When Br5ClCs2Si (space group I4mm) is calculated with PET-OMAD-S+D3(BJ) (machine-learned potential), the shear modulus (VRH average) is 9.45 GPa, the polycrystalline Young's modulus (Hill) is 23.73 GPa, the single-crystal elastic constant C11 is 31.03 GPa, the single-crystal elastic constant C12 is 5.61 GPa, the single-crystal elastic constant C13 is 11.80 GPa and the single-crystal elastic constant C33 is 25.04 GPa.
When Ba2AlNbO6 (space group Fm-3m) is calculated with DFT-PBEsol, the atomic volume is 12.6 Å3/atom.
We ran SevenNet-l3i5 (machine-learned potential) on Al2CaGe2O8 (space group P-3) and found that its shear modulus (VRH average) is 37.91 GPa, its polycrystalline Young's modulus (Hill) is 99.30 GPa, its single-crystal elastic constant C11 is 161.8 GPa, its single-crystal elastic constant C12 is 74.96 GPa, its single-crystal elastic constant C13 is 45.21 GPa and its single-crystal elastic constant C33 is 136.6 GPa.
When HfS6TiZr (space group Cm) is calculated with MACE-MPA-0+D3(BJ) (machine-learned potential), the shear modulus (VRH average) is 25.59 GPa, the polycrystalline Young's modulus (Hill) is 64.45 GPa and the Poisson's ratio (Voigt–Reuss–Hill average) is 0.260.
We ran DFT-r2SCAN on AsBIn3Sb3 (space group R3m) and found that its lowest optical phonon frequency at Γ (imaginary shown as negative) is 31.14 cm⁻¹.
We ran DFT-PBEsol on Ni3Sb (space group P63/mmc) and found that its density of states N(E) averaged over approximately E_F ± 0.4 eV is 0.803 states/eV per atom and its highest Γ-point phonon frequency of the simulation cell is 265.9 cm⁻¹.
When Be2Zn3S3Te2 (space group R3m) is calculated with DFT-PBEsol (remark: without LO-TO splitting), the highest-frequency Γ mode without LO–TO splitting is 601 cm⁻¹.
We ran DFT (LDA) on O4SnZr (space group I-4m2) and found that its calculated minimum direct band gap is 3.433 eV.
We ran SevenNet-l3i5 (machine-learned potential) on Ag2AlCdGaS8Zn3 (space group P1) and found that its Debye temperature from elastic constants is 270.5 K.
When KO2RbZn (space group I4mm) is calculated with DFT-r2SCAN, the lattice parameter a is 4.019 Å, the c lattice constant is 13.37 Å, the density is 3.412 g/cm3, the mean distance to the closest neighbouring atom is 2.139 Å and the mean nearest-neighbour (NN) distance of rubidium for a coordination number of 5 is 2.852 Å.
We ran DFT-PBEsol on LiRu3Si2 (space group P4/mmm) and found that its heat of formation is -0.39 eV atom⁻¹.
We ran DFT-r2SCAN on Be3CdTe4 (space group R3m) and found that its static dielectric constant κ is 9.2.
We ran DFT-HSE06 on stannite-type CuInMn2Se4 and found that its calculated minimum direct band gap is 1.903 eV and its max. atomic spin moment m_s is 4.511 μ_B.
We ran vdW-DF2 on CaK2S4Ti (space group P2/m) and found that its effective mass of electrons is 0.85 mₑ.
When Ag2GaInO4 (space group Pnnm) is calculated with PET-MAD-S 1.6+D3(BJ) (machine-learned potential), the lowest optical phonon frequency at Γ (imaginary shown as negative) is 23.78 cm⁻¹, the average lattice thermal conductivity at 300 K is 10.97 W/m-K and the isotropic average of the lattice thermal conductivity tensor at 300 K in the absence of isotopic disorder is 11.04 W/m-K.
When Br3RbV (space group P63/mmc) is calculated with DFT (LDA) (remark: not the ground state), the net magnetic moment μ is 0.60 Bohr magnetons per atom.
We ran DFT-r2SCAN on AsCu3S4 (space group P-43m) (remark: without LO-TO splitting) and found that its highest-frequency Γ mode without LO–TO splitting is 325 cm⁻¹.
When PdSi2Zr (space group R-3m) is calculated with DFT-r2SCAN, the bulk resistivity × MFP, basal plane is 27.70 10⁻¹⁶ Ω m² and the out-of-plane (c-axis) ρλ product is 21.08 10⁻¹⁶ Ω m².
When Rh3Ru (space group Pm-3m) is calculated with DFT-HSE06, the calculated band gap is 0.00 eV.
We ran MS0 on CaGa2Si2 (space group P63/mmc) (remark: doubtful) and found that its density of states N(E) averaged over approximately E_F ± 0.2 eV is 0.341 states/eV per atom.
We ran PET-OMAD-S+D3(BJ) (machine-learned potential) on HfLa2MgO6 (space group R-3) and found that its shear modulus (VRH average) is 72.48 GPa, its polycrystalline Young's modulus (Hill) is 185.6 GPa, its single-crystal elastic constant C11 is 253.9 GPa, its single-crystal elastic constant C12 is 117.0 GPa, its single-crystal elastic constant C13 is 73.85 GPa and its single-crystal elastic constant C33 is 237.4 GPa.
We ran MACE-MPA-0 (machine-learned potential) on BaCe2Se3 (space group P-3m1) (remark: without LO-TO splitting) and found that its highest-frequency Γ mode without LO–TO splitting is 161 cm⁻¹.
We ran PET-OMat-S (machine-learned potential) on CuRhW2 (space group Pmm2) (remark: without LO-TO splitting) and found that its highest-frequency Γ mode without LO–TO splitting is 225 cm⁻¹.
We ran DFT-PBEsol on Fe3Rh (space group Pm-3m) (remark: not the ground state) and found that its heat of formation is 0.09 eV atom⁻¹.